Calculated properties

crystal, space group, case, theory, PBEsol energy relative to the mixture of competing phases [meV per atom]
CaIr2O5, Pnnm, compare: mixture, PBEsol against the same mixture relaxed again, 32
B₂NiTi₂, No. 65, compare: mixture, PBEsol against the same mixture relaxed again, 22
BiCaCu, No. 194, compare: mixture, PBEsol against the same mixture relaxed again, 44
TiRu3O6, R3, compare: mixture, PBEsol against the same mixture relaxed again, 207